Computed values

compound; space group; system; functional; remark; result
rhombohedral La2 O6 Pb1 Sn1; R-3; uniaxial [11-20] strain of +2.4%; PBE; -; "lattice constant c 14.78 Å; density 6.954 g/cm³; mean distance to the nearest neighbour 2.205 Å; shortest distance from La to its first shell of neighbours 2.351 Å; longest distance from La to its first shell of neighbours 2.620 Å; mean transverse strain -0.768 %"
rhombohedral Cd2 Se1 Te1; R3m; -; PBE; -; volume 32.7 Å³ per atom
monoclinic Nb3 Ni1 Si4; Pm; -; MACE-MPA-0 (machine-learned potential); without LO-TO splitting; highest zone-center phonon 443 cm⁻¹
orthorhombic Hf2 O8 Ru1 V1; Cmm2; -; PBEsol; -; formation energy -2.65 eV per atom
hcp palladium; -; -; r2SCAN; -; density of states within about 0.2 eV of the Fermi level 2.189 states/eV per atom
tetragonal Hf1 O8 Zr3; I-42m; +0.75% equibiaxial strain in (110); PET-OMat-S (machine-learned potential); -; volume 11.6 Å³ per atom
Nb1 Se6 Te2 W3; -; two-dimensional (2D) nanosheet; LDA; -; calculated band gap 0.00 eV
trigonal B1 In1 P2; P3m1; -; PBE; -; calculated band gap 0.00 eV